{"compound": "isolated Hf adatom on single-layer WSe₂", "method": "r2SCAN+rVV10", "remark": "the adatom is metastable, as it's lower once it enters or rearranges the surface", "nearest-neighbor Se distance at the lowest-energy site [angstrom]": 2.67, "height h at the preferred adsorption site, above the top atom of the clean surface [angstrom]": 1.87, "Bader charge in the most favourable adsorption site [e]": 0.78, "adatom local spin magnetic moment, magnitude, by Hirshfeld analysis at the energetically most favourable site [μ_B]": 1.03}